Computed values

ωB97M-V/SMD//B3LYP-D4 run on TS2 of the aqueous Hf(OH)3-OHf(OH)3 + F⁻ reaction (Hf–O cleavage, cluster model of HfO2), 6 further explicit waters, etchant at 1 mol/L, a path on which the metal first binds the new group; at this point: Hf-O breaks finished: WBI of the Hf–O bond to the leaving group = 0.10, IAO net charge q(Hf) of the central atom = 1.75 e, leaving-oxygen IAO charge = -0.84 e
DFT (r2SCAN) run on lanthanum interstitial in amorphous MgSiO3, charge state +1, E_F at midgap, averaged over the lowest-energy site of each cell (remark: not checked against measurements; a learned potential made the glass) finished: solution energy with bulk lanthanum as the reference state = -2.20 eV, formation energy with μ_La set to the energy of an isolated La atom = -6.13 eV
ωB97X-D3(BJ) run on gaseous LaEt2(NH2)⁻, doublet, anion of: amidodiethyllanthanum finished: ZPE correction = 3.993 eV
harmonic transition-state theory on rev-vdW-DF2 run on SiH2Cl2* → SiH2Cl* + Cl* on Br-precovered, Si-terminated tetragonal WSi2(112) (6.4 Br/nm²), slab cell with a surface area of 1.24 nm² (remark: this method missed its lab check on clean surfaces' barriers; the layer has a lower arrangement that the search missed; the surface itself rearranges) finished: log10 of the probability of reaction per impinging gas molecule at 300 °C, provided the layer does not block it = -18.0